Computed values

formula	system	functional	remark	result
CH2 adsorbed on bare W(110)	coverage 0.88 per nm², intact	RPBE	-	minimum C-W distance between adsorbate C and surface W 2.22 Å
bare Mo(110)	reaction Ru(C6H6)(chd) → Ru(C6H6)* + chd* (Ru(C6H6)(chd) = (benzene)(1,3-cyclohexadiene)ruthenium), 1.12 nm² cell	r2SCAN+rVV10	this method missed its lab check on barriers; crowded by its periodic images; from a constrained structure, not a true saddle; the adsorbed molecule has a nearly broken bond	activation barrier from the adsorbed state 0.96 eV
Fd-3m Ge with [P_Ge] = 1.4×10²¹ cm⁻³ (3.12% of lattice sites)	neutral dopants on a regular lattice, r2SCAN cell of the dopant-free crystal, SOC off, L valley used for the CBM	LAK on r2SCAN geometries	not checked against measurements	dopant scattering strength for electrons 0.03 eV from the band edge at scattering vector 1.11 Å⁻¹, as rms matrix element times cell volume 48 eV Å³
a single Mo adatom on Cu(111) with Bi in a quarter of its top layer	-	transition-state theory on r2SCAN+rVV10	not checked against measurements; the adatom is metastable, as it's lower once it enters or rearranges the surface; functionals disagree on its spin; the added element's arrangement is assumed; the prefactor is assumed, and may be tenfold off	surface exchange rate per path for the adatom at 25 °C 0.014 s⁻¹; surface exchange rate per path for the adatom at 100 °C 10 s⁻¹; surface exchange rate per path for the adatom at 250 °C 18000 s⁻¹; surface exchange rate per path for the adatom at 400 °C 1.1e+06 s⁻¹